Simulation summary

ωB97M-V/C-PCM//B3LYP-D4 predicts that the hydrolytic cleavage of the Si-O bond in aqueous Si(CH3)(OH)2-OSi(OH)3 (a cluster representing a low-k OSG dielectric) (microsolvated by 3 additional waters, in pure water, associative channel) (remark: this method missed its lab check; the change with temperature is unreliable) has a log10 of the Eyring rate per bond in s⁻¹ (80 °C, in pure water) of -4.6 and a log10 of the Eyring rate per bond in s⁻¹ (160 °C, in pure water) of -3.3. ωB97M-V/C-PCM//B3LYP-D4 predicts that Si-Si bond cleavage in Si(OH)3-SiH2OH (a cluster model of silicon) by F⁻ in aqueous solution (3 extra explicit H2O, [etchant] = 1 M, associative pathway) (remark: this method missed its lab check; the change with temperature is unreliable; a lower path may exist) has a log10 of the Eyring rate per bond in s⁻¹ (80 °C, 1 mol/L of etchant) of 4.4. ωB97M-V/C-PCM//B3LYP-D4 predicts that NH3-induced splitting of TaO(OH)2-OTaO(OH)2 (Ta2O5 model cluster) at its Ta–O bond under aqueous conditions (1 M etchant, 3 more waters treated explicitly, bond from the metal to the incoming group forms first) (remark: this method missed its lab check; the change with temperature is unreliable; the metal has fewer neighbors than in many solids, so may react far more easily than its film; the metal may hold too few waters; ωB97M-V's barriers on metals are below measured ones; forms with a further bridge, which can be much lower, were left out) has a log10 of the Eyring rate per bond in s⁻¹ (80 °C, 1 mol/L of etchant) of 0.0. ωB97M-V/C-PCM//B3LYP-D4 predicts that the attack of OH⁻ on Si(OH)3-OAl(OH)2(H2O) (a cluster representing aluminum silicate) that breaks the Si–O bond in water (3 extra explicit H2O, [etchant] = 1 M, associative pathway) (remark: this method missed its lab check; the change with temperature is unreliable; the metal has fewer neighbors than in many solids, so may react far more easily than its film; the metal may hold too few waters; forms with a further bridge, which can be much lower, were left out) has a log10 of the Eyring rate per bond in s⁻¹ (80 °C, 1 mol/L of etchant) of -5.2. r2SCAN-D4/SMD//B3LYP-D4 gives Si–Ge bond cleavage by aqueous OH⁻ in Si(OSiH3)(GeH3)2-GeH3 (a cluster model of SiGe beneath its native oxide) (3 extra explicit H2O, [etchant] = 1 M, associative pathway) (remark: this method missed its lab check; the change with temperature is unreliable; rough, as its top isn't a saddle; ωB97M-V's barriers for Ge and SiGe are far above those from measured etch rates) a log10 of the Eyring rate per bond in s⁻¹ (80 °C, 1 mol/L of etchant) of 6.4. PBE0-D3(BJ)/SMD//B3LYP-D4 gives Si-H bond cleavage in Si(SiH3)3-H (Si cluster model) by aqueous NH3 (3 more waters included explicitly, 1 mol dm⁻³ etchant, proceeds directly with no adduct) (remark: this method missed its lab check; the change with temperature is unreliable) a log10 of the Eyring rate per bond in s⁻¹ (80 °C, 1 mol/L of etchant) of -11.4. r2SCAN-D4/SMD//B3LYP-D4 predicts that the aqueous cleavage of the In-O bond of In(OH)2(H2O)-OGa(OH)2(H2O) (a cluster model of an oxide of In, Ga, Zn or Sn, such as IGZO or ITO) by H2O2 (keeping its O-O bond) (3 further explicit waters, etchant at 1 mol/L, a path on which the metal first binds the new group) (remark: this method missed its lab check; the change with temperature is unreliable; the metal has fewer neighbors than in many solids, so may react far more easily than its film; the metal may hold too few waters; ωB97M-V's barriers on metals are below measured ones; forms with a further bridge, which can be much lower, were left out) has a log10 of the Eyring rate per bond in s⁻¹ (80 °C, 1 mol/L of etchant) of 6.5. r2SCAN-D4/SMD//B3LYP-D4 gives the aqueous cleavage of the Si-C bond of Si(OH)3-CH2CH2SiH3 (a cluster model of SiC or SiCO) by HF (3 further explicit waters, etchant at 1 mol/L, associative path) (remark: this method missed its lab check; the change with temperature is unreliable) a log10 of the Eyring rate per bond in s⁻¹ (80 °C, 1 mol/L of etchant) of -10.7. PBE0-D3(BJ)/SMD//B3LYP-D4 predicts that the aqueous reaction in which water splits the Si-O bond of the Al-silicate cluster Si(OH)3-OAl(OH)2(H2O) (microsolvated by 3 additional waters, in pure water, associative channel) (remark: this method missed its lab check; the change with temperature is unreliable; the metal has fewer neighbors than in many solids, so may react far more easily than its film; the metal may hold too few waters; forms with a further bridge, which can be much lower, were left out) has a log10 of the Eyring rate per bond in s⁻¹ (80 °C, in pure water) of 0.3 and a log10 of the Eyring rate per bond in s⁻¹ (160 °C, in pure water) of 2.4. LC-ωPBE-D3(BJ)/SMD//B3LYP-D4 predicts that the aqueous cleavage of the P-O bond of PO(OH)2-OSi(OH)3 (a cluster model of phosphosilicate glass) by HF with H3O⁺ (3 further explicit waters, etchant at 1 mol/L, its parts already together, associative path) (remark: this method missed its lab check; the change with temperature is unreliable) has a log10 of the Eyring rate per bond in s⁻¹ (80 °C, 1 mol/L of preassociated etchant) of -3.8. PBE0-D3(BJ)/SMD//B3LYP-D4 gives the cleavage of the Si–O bond by aqueous HF2⁻ in the SiF3-OSi(OH)F2 cluster model of SiO2 (3 extra explicit H2O, [etchant] = 1 M, associative pathway) (remark: this method missed its lab check; the change with temperature is unreliable) a log10 of the Eyring rate per bond in s⁻¹ (80 °C, 1 mol/L of etchant) of 9.4. r2SCAN-D4/SMD//B3LYP-D4 gives the aqueous cleavage of the Si-O bond of Si-OH at a corner of the cube Si8O12, whose other corners bear H (a cluster model of SiO2) by HF (3 further explicit waters, etchant at 1 mol/L, associative path) (remark: this method missed its lab check; the change with temperature is unreliable) a log10 of the Eyring rate per bond in s⁻¹ (80 °C, 1 mol/L of etchant) of 4.3. ωB97M-V/C-PCM//B3LYP-D4 gives Si–Si scission by aqueous N(CH3)4⁺/OH⁻ in Si(OH)3-SiH3 (Si cluster model) (with 3 extra water molecules treated explicitly, 1 mol L⁻¹ preassembled etchant, via an associative pathway) (remark: this method missed its lab check; the change with temperature is unreliable) a log10 of the Eyring rate per bond in s⁻¹ (80 °C, 1 mol/L of preassociated etchant) of 4.7. ωB97M-V/C-PCM//B3LYP-D4 gives the aqueous oxidation of the Si-Si bond of SiH3-SiH3 (a cluster model of silicon) by H2SO5 (3 more explicit waters, c(etchant) = 1 mol/L, etchant preassembled, oxidation in one step) (remark: this method missed its lab check; the change with temperature is unreliable) a log10 of the Eyring rate per bond in s⁻¹ (80 °C, 1 mol/L of preassociated etchant) of -9.2 and a log10 of the Eyring rate per bond in s⁻¹ (130 °C, 1 mol/L of preassociated etchant) of -7.4. LC-ωPBE-D3(BJ)/SMD//B3LYP-D4 gives Si-Si bond oxidation by Cl2 in water (silicon cluster model Si(SiH3)F2-SiH3) (stepwise oxidation mechanism, 3 additional explicit waters, etchant concentration 1 mol/L) (remark: this method missed its lab check; the change with temperature is unreliable) a log10 of the Eyring rate per bond in s⁻¹ (80 °C, 1 mol/L of etchant) of 1.5. LC-ωPBE-D3(BJ)/SMD//B3LYP-D4 gives the cleavage of the Ge–O bond by aqueous HF2⁻ in the GeCl2(OH)-OGeH3 cluster model of GeO2 (3 extra explicit H2O, [etchant] = 1 M, associative pathway) (remark: this method missed its lab check; the change with temperature is unreliable) a log10 of the Eyring rate per bond in s⁻¹ (80 °C, 1 mol/L of etchant) of 5.2. r2SCAN-D4/SMD//B3LYP-D4 predicts that the aqueous cleavage of the Si-H bond of Si(OSiH3)2(SiH3)-H (a cluster model of silicon's native oxide) by water (microsolvated by 3 additional waters, in pure water, associative channel) (remark: this method missed its lab check; the change with temperature is unreliable) has a log10 of the Eyring rate per bond in s⁻¹ (80 °C, in pure water) of 0.5 and a log10 of the Eyring rate per bond in s⁻¹ (160 °C, in pure water) of 1.0. PBE0-D3(BJ)/SMD//B3LYP-D4 predicts that the aqueous Ge(OH)3-OGe(OH)3 + H2O2 reaction (Ge–O cleaved, etchant O–O bond preserved, GeO2 cluster model) (3 extra explicit H2O, [etchant] = 1 M, associative pathway) (remark: this method missed its lab check; the change with temperature is unreliable) has a log10 of the Eyring rate per bond in s⁻¹ (80 °C, 1 mol/L of etchant) of 3.9. ωB97M-V/C-PCM//B3LYP-D4 gives the aqueous cleavage of the Si-N bond of Si(OSi(OH)3)(OH)2-NHSiH3 (a cluster model of nitride with silica on it) by water (microsolvated by 3 additional waters, in pure water, associative channel) (remark: this method missed its lab check; the change with temperature is unreliable; ωB97M-V's Si-N barriers are far below those from measured etch rates) a log10 of the Eyring rate per bond in s⁻¹ (80 °C, in pure water) of -0.6 and a log10 of the Eyring rate per bond in s⁻¹ (160 °C, in pure water) of -0.1. DLPNO-CCSD(T)/CBS//B3LYP-D4 plus ωB97M-V/SMD solvation gives the aqueous reaction between the OH⁻ anion and Si(OH)2F-CH2SiH3 (a cluster analogue of SiC or SiCO) that breaks the Si–C linkage (3 extra explicit H2O, [etchant] = 1 M, associative pathway) (remark: this method missed its lab check; the change with temperature is unreliable) a log10 of the Eyring rate per bond in s⁻¹ (80 °C, 1 mol/L of etchant) of -4.4. r2SCAN-D4/SMD//B3LYP-D4 gives H2SO4-induced splitting of Ga(OH)2(H2O)-NHGa(OH)2(H2O) (GaN model cluster) at its Ga–N bond under aqueous conditions (3 additional explicit water molecules, 1 M preassociated etchant, incoming ligand binds to the metal first) (remark: this method missed its lab check; the change with temperature is unreliable; the metal has fewer neighbors than in many solids, so may react far more easily than its film; the metal may hold too few waters; ωB97M-V's barriers on metals are below measured ones; forms with a further bridge, which can be much lower, were left out) a log10 of the Eyring rate per bond in s⁻¹ (80 °C, 1 mol/L of preassociated etchant) of 2.9 and a log10 of the Eyring rate per bond in s⁻¹ (160 °C, 1 mol/L of preassociated etchant) of 4.9. r2SCAN-D4/SMD//B3LYP-D4 predicts that the aqueous cleavage of the Si-O bond of Si(OH)2F-OSi(OH)3 (a cluster model of SiO2) by H3PO4 (3 further explicit waters, etchant at 1 mol/L, associative path) (remark: this method missed its lab check; the change with temperature is unreliable) has a log10 of the Eyring rate per bond in s⁻¹ (80 °C, 1 mol/L of etchant) of 4.0 and a log10 of the Eyring rate per bond in s⁻¹ (160 °C, 1 mol/L of etchant) of 3.3. r2SCAN-D4/SMD//B3LYP-D4 predicts that the aqueous cleavage of the Si-O bond of Si(OH)3-OSO2OH (a cluster model of SiO2 in sulfuric acid) by acid hydrolysis with H3O⁺ (3 further explicit waters, etchant at 1 mol/L, associative path) (remark: this method missed its lab check; the change with temperature is unreliable; probably too high, as the hydronium must stay beside the bond) has a log10 of the Eyring rate per bond in s⁻¹ (80 °C, 1 mol/L of etchant) of 7.2 and a log10 of the Eyring rate per bond in s⁻¹ (160 °C, 1 mol/L of etchant) of 6.2. LC-ωPBE-D3(BJ)/SMD//B3LYP-D4 predicts that the wet-etch step in which HF in water breaks the Si-C bond of the SiC or SiCO model cluster SiF3-CH2SiH3 (3 extra explicit H2O, [etchant] = 1 M, associative pathway) (remark: this method missed its lab check; the change with temperature is unreliable) has a log10 of the Eyring rate per bond in s⁻¹ (80 °C, 1 mol/L of etchant) of -9.5. LC-ωPBE-D3(BJ)/SMD//B3LYP-D4 gives N(CH3)4⁺-assisted Ge–Si cleavage by aqueous OH⁻ in the GeH2(SiH3)-SiH3 model of SiGe (adduct-free direct pathway, 1 M etchant as a preformed complex, 3 added explicit waters) (remark: this method missed its lab check; the change with temperature is unreliable; ωB97M-V's barriers for Ge and SiGe are far above those from measured etch rates) a log10 of the Eyring rate per bond in s⁻¹ (80 °C, 1 mol/L of preassociated etchant) of -6.8. ωB97M-V/C-PCM//B3LYP-D4 predicts that Si–Si scission by aqueous HF/H3O⁺ in SiH2(SiH3)-SiH3 (Si cluster model) (adduct-free direct pathway, 1 M etchant as a preformed complex, 3 added explicit waters) (remark: this method missed its lab check; the change with temperature is unreliable) has a log10 of the Eyring rate per bond in s⁻¹ (80 °C, 1 mol/L of preassociated etchant) of -12.1. r2SCAN-D4/SMD//B3LYP-D4 predicts that the wet-etch step in which aqueous F⁻ breaks the Si-C bond of the SiC or SiCO model cluster Si(OH)3-CH2SiH3 (no further explicit waters, etchant at 1 mol/L, associative path) (remark: this method missed its lab check; the change with temperature is unreliable; B3LYP-D4 and ωB97M-V disagree, so the saddle may be misplaced; with so few waters the separated reactants lie too high, so the etchant seems too reactive) has a log10 of the Eyring rate per bond in s⁻¹ (80 °C, 1 mol/L of etchant) of 0.6. ωB97M-V/C-PCM//B3LYP-D4 predicts that the aqueous cleavage of the Si-O bond of Si(SiH3)3-OH (a cluster model of silicon) by HF2⁻ (3 extra explicit H2O, [etchant] = 1 M, associative pathway) (remark: this method missed its lab check; the change with temperature is unreliable) has a log10 of the Eyring rate per bond in s⁻¹ (80 °C, 1 mol/L of etchant) of 3.3. DLPNO-CCSD(T)/CBS//B3LYP-D4 plus ωB97M-V/SMD solvation gives hydrolytic Si–N scission by liquid H2O in a Si(NH2)(OH)2-NH2 cluster representing silicon nitride (microsolvated by 3 additional waters, in pure water, associative channel) (remark: this method missed its lab check; the change with temperature is unreliable; ωB97M-V's Si-N barriers are far below those from measured etch rates) a log10 of the Eyring rate per bond in s⁻¹ (80 °C, in pure water) of 1.8 and a log10 of the Eyring rate per bond in s⁻¹ (160 °C, in pure water) of 2.2. PBE0-D3(BJ)/SMD//B3LYP-D4 gives Si–Si bond scission in Si(SiH3)(SnH3)(OH)-SiH3 (SiGeSn cluster model) by aqueous F⁻ (3 extra explicit H2O, [etchant] = 1 M, associative pathway) (remark: this method missed its lab check; the change with temperature is unreliable) a log10 of the Eyring rate per bond in s⁻¹ (80 °C, 1 mol/L of etchant) of -0.1. r2SCAN-D4/SMD//B3LYP-D4 gives the aqueous cleavage of the Si-N bond of Si(NHSiH3)2F-NHSiH3 (a cluster model of silicon nitride) by H3PO4 with H3O⁺ (3 further explicit waters, etchant at 1 mol/L, its parts already together, associative path) (remark: this method missed its lab check; the change with temperature is unreliable; ωB97M-V's Si-N barriers are far below those from measured etch rates) a log10 of the Eyring rate per bond in s⁻¹ (80 °C, 1 mol/L of preassociated etchant) of 8.0 and a log10 of the Eyring rate per bond in s⁻¹ (160 °C, 1 mol/L of preassociated etchant) of 7.2. LC-ωPBE-D3(BJ)/SMD//B3LYP-D4 gives the ethylenediamine-assisted reaction Si(GeH3)(OH)2-GeH3 + H2O (aq, Si-Ge cleavage, SiGe cluster model) (3 extra explicit H2O, [etchant] = 1 M, associative pathway) (remark: this method missed its lab check; the change with temperature is unreliable; ωB97M-V's barriers for Ge and SiGe are far above those from measured etch rates) a log10 of the Eyring rate per bond in s⁻¹ (80 °C, 1 mol/L of etchant) of 4.9.